We ran rev-vdW-DF2 on r2SCAN+rVV10 geometries on Rh single atom + V_S(top) + V_S(bottom), nearest pair, in free-standing 1T-HfS₂ monolayer (remark: not checked against measurements; leaving the opening costs more) and found that its barrier to pass through the sheet from where it lands is 1.49 eV.
When an O atom (bonded to 1 In and 2 Ga; 3.73 Å from the defect) at interstitial H (charge -1; as H on metal; nearest metals Ga at 1.5 Å, Ga at 2.8 Å, Ga at 3.1 Å, Ga at 3.3 Å and In at 3.4 Å) in amorphous In-Ga mixed oxide with a molar In-to-Ga ratio of 1:5 is calculated with DFT (r2SCAN) (remark: such values missed their lab check; a learned potential made the glass; usually not the lowest form at this charge), the quadrupole coupling C_Q of ¹⁷O is 6.33 MHz and the field-gradient asymmetry η is 0.19.